DFT results

W2MoO9 (P4/mmm), at 7.5 GPa by DFT-PBE => lattice constant a 3.790 Å, lattice constant c 11.37 Å, density 6.178 g/cm³, mean distance to the nearest neighbour 1.894 Å, shortest distance from O to its first shell of neighbours 1.888 Å, longest distance from O to its first shell of neighbours 1.900 Å
rhombohedral LaLuAl2O6 (R32) by DFT-PBEsol => lattice constant a 5.285 Å, lattice constant c 12.80 Å, density 7.463 g/cm³, mean distance to the nearest neighbour 1.971 Å, shortest distance from La to its first shell of neighbours 2.366 Å, longest distance from La to its first shell of neighbours 2.366 Å
tetragonal HfGeSi4N8 (I-4) by DFT-PBEsol => lattice constant a 6.738 Å, lattice constant c 6.600 Å, density 5.270 g/cm³, mean distance to the nearest neighbour 1.767 Å
tetragonal HfZrO4 (I41/a) by DFT-r2SCAN => lattice constant a 5.066 Å, lattice constant c 10.40 Å, density 8.302 g/cm³, mean distance to the nearest neighbour 2.052 Å, shortest distance from Zr to another atom 2.082 Å
Sr2CuO2I2, 2D slab by DFT-PBEsol => lattice constant a 4.002 Å, mean distance to the nearest neighbour 2.547 Å, height between the outermost atoms 6.770 Å
tetragonal Y2PtZn (P4/mmm), +0.5% biaxial strain in the (001) plane by DFT-PBE => lattice constant a 3.571 Å, lattice constant c 6.986 Å, density 8.168 g/cm³, mean distance to the nearest neighbour 3.050 Å, shortest distance from Zn to its first shell of neighbours 3.113 Å, longest distance from Zn to its first shell of neighbours 3.113 Å
rhombohedral SiC3 (R3m), -0.75% biaxial strain in the (0001) plane by DFT-PBEsol => lattice constant a 2.799 Å, lattice constant c 14.05 Å, density 3.349 g/cm³, mean distance to the nearest neighbour 1.634 Å, shortest distance from Si to its first shell of neighbours 1.781 Å, longest distance from Si to its first shell of neighbours 1.892 Å
orthorhombic MnFe2Pt2Ni7 (Pmm2) by DFT-PBE => lattice constant a 3.643 Å, lattice constant b 3.671 Å, lattice constant c 10.89 Å, density 11.04 g/cm³, mean distance to the nearest neighbour 2.522 Å
Ga4Se3S (P3m1), -2.4% biaxial strain in the (0001) plane by PBE+D3(BJ) => lattice constant a 3.639 Å, lattice constant c 15.95 Å, density 4.973 g/cm³, mean distance to the nearest neighbour 2.418 Å, shortest distance from Ga to its first shell of neighbours 2.357 Å, longest distance from Ga to its first shell of neighbours 2.442 Å
Mo3Se5S, 2D slab by DFT-PBE => lattice constant a 5.705 Å, mean distance to the nearest neighbour 2.483 Å, height between the outermost atoms 3.390 Å
Mg2ZnO3 (P3m1) by DFT-r2SCAN => lattice constant a 3.268 Å, lattice constant c 15.31 Å, density 3.800 g/cm³, mean distance to the nearest neighbour 1.971 Å, shortest distance from Zn to its first shell of neighbours 1.980 Å, longest distance from Zn to its first shell of neighbours 1.990 Å
orthorhombic Co4Zr2Si5 (Ibam) by DFT-PBE => lattice constant a 7.392 Å, lattice constant b 15.57 Å, lattice constant c 5.106 Å
orthorhombic MoAg (Cmmm), +1% biaxial strain in the (100) plane by DFT-PBE (remark: doubtful) => lattice constant a 3.409 Å, lattice constant b 4.079 Å, lattice constant c 4.746 Å, longest distance from Ag to its first shell of neighbours 3.129 Å
K2Co2Ta4O13 (C2/m) by PBE+U => lattice constant a 16.40 Å, lattice constant b 3.894 Å, lattice constant c 9.559 Å, β of the conventional cell 99.60 °
tetragonal SrCa6Cd (P4/mmm), +0.8% biaxial strain in the (001) plane by DFT-PBEsol => lattice constant a 5.660 Å, lattice constant c 9.408 Å, density 2.427 g/cm³, mean distance to the nearest neighbour 3.576 Å, shortest distance from Cd to its first shell of neighbours 3.462 Å, longest distance from Cd to its first shell of neighbours 3.462 Å
rhombohedral Sn7Si9 (R3m), -1.5% biaxial strain in the (0001) plane by DFT-PBEsol => lattice constant a 4.117 Å, lattice constant c 83.07 Å, density 4.427 g/cm³, mean distance to the nearest neighbour 2.475 Å, shortest distance from Sn to its first shell of neighbours 2.550 Å, longest distance from Sn to its first shell of neighbours 2.819 Å